Formula; Space group; Case; Method; Result
N₆NbTa₃V₂; P6̄, hexagonal; -; r²SCAN; "unit-cell parameter a 5.107 Å; cell parameter along the c axis 5.671 Å; density ρ 10.65 g/cm3; mean nearest-neighbor separation 2.048 Å"
Ba2Sr2InGa3Al4; I4mm; -; SG4; calculated band-gap energy 0.00 eV
GaPd₅Zr; P4/mmm, tetragonal; -; r²SCAN; E_f -0.76 eV/atom
InAu2Sb; Pm; +0.75% uniaxial strain along [010]; GGA-PBEsol; "density of states N(E) averaged over approximately E_F ± 0.2 eV 0.395 states/eV per atom; average electron speed at the Fermi level 9.055 10⁵ m/s; E_strain 0.232 meV/atom; σ_uniaxial (tensile > 0) 0.354 GPa"